Computed values

crystal	symmetry	theory	remark	result
SnPbSi$_{4}$C$_{5}$Ge	#8	DFT-r2SCAN	-	mass per unit volume 5.708 g/cm³; mean NN distance 1.981 Å; unit-cell parameter a 17.42 Å; lattice constant b 3.367 Å; unit-cell parameter c 6.005 Å; conventional unit-cell parameter β 109.4 deg
Cs2Pb2Br5Cl	I4/mmm	DFT-PBEsol	-	mass per unit volume 4.677 g/cm³; mean NN distance 3.130 Å; unit-cell parameter a 8.309 Å; unit-cell parameter c 11.47 Å; average nearest-neighbor distance around Br (CN = 2) 2.937 Å; average nearest-neighbor distance around Cl (CN = 2) 2.802 Å
Fe$_{3}$NiSi$_{2}$	#38	DFT-PBEsol	-	mass per unit volume 7.367 g/cm³; mean NN distance 2.352 Å; unit-cell parameter a 3.886 Å; lattice constant b 3.886 Å; unit-cell parameter c 8.430 Å; average nearest-neighbor distance around Fe (CN = 14) 2.563 Å
Ta3Nb	Fm-3m	DFT-PBE	-	mass per unit volume 14.47 g/cm³; mean NN distance 2.872 Å; unit-cell parameter a 6.634 Å; average nearest-neighbor distance around Ta (CN = 8) 2.872 Å; average nearest-neighbor distance around Nb (CN = 8) 2.872 Å
InGaAl2PAs3	No. 38	DFT-PBEsol	-	mass per unit volume 4.378 g/cm³; mean NN distance 2.456 Å; unit-cell parameter a 4.048 Å; lattice constant b 8.111 Å; unit-cell parameter c 11.42 Å; average nearest-neighbor distance around Ga (CN = 4) 2.462 Å
TaNb$_{3}$C$_{4}$	#221	DFT-r2SCAN	-	mass per unit volume 9.399 g/cm³; mean NN distance 2.238 Å; unit-cell parameter a 4.476 Å; average nearest-neighbor distance around Ta (CN = 6) 2.238 Å; average nearest-neighbor distance around Nb (CN = 6) 2.238 Å
Si$_{3}$GeO$_{8}$	#5	DFT-PBEsol	-	mass per unit volume 2.710 g/cm³; mean NN distance 1.644 Å; unit-cell parameter a 7.081 Å; lattice constant b 7.072 Å; unit-cell parameter c 6.971 Å; conventional unit-cell parameter β 90.28 deg
Ag$_{3}$AuCd$_{4}$Sb$_{4}$	#215	DFT-PBE	-	mass per unit volume 8.102 g/cm³; mean NN distance 2.890 Å; unit-cell parameter a 6.684 Å; average nearest-neighbor distance around Au (CN = 8) 2.896 Å; average nearest-neighbor distance around Ag (CN = 8) 2.894 Å
Ba$_{2}$ZrMnO$_{6}$	#123	DFT-PBE	not the ground state	mass per unit volume 6.327 g/cm³; mean NN distance 2.159 Å; unit-cell parameter a 5.712 Å; unit-cell parameter c 4.157 Å; average nearest-neighbor distance around Ba (CN = 12) 2.885 Å
Si$_{4}$GeC$_{3}$	#215	DFT-PBEsol	-	mass per unit volume 3.643 g/cm³; mean NN distance 1.991 Å; unit-cell parameter a 4.653 Å; average nearest-neighbor distance around C (CN = 4) 1.961 Å; average nearest-neighbor distance around Ge (CN = 4) 2.201 Å
ReMo2O9	P-3m1	DFT-r2SCAN	-	mass per unit volume 5.338 g/cm³; mean NN distance 1.877 Å; unit-cell parameter a 5.351 Å; unit-cell parameter c 6.550 Å; average nearest-neighbor distance around Mo (CN = 6) 1.901 Å
SiGeO$_{4}$	#20	DFT-PBE	-	mass per unit volume 2.979 g/cm³; mean NN distance 1.655 Å; unit-cell parameter a 7.180 Å; lattice constant b 7.189 Å; unit-cell parameter c 7.114 Å; average nearest-neighbor distance around Si (CN = 4) 1.636 Å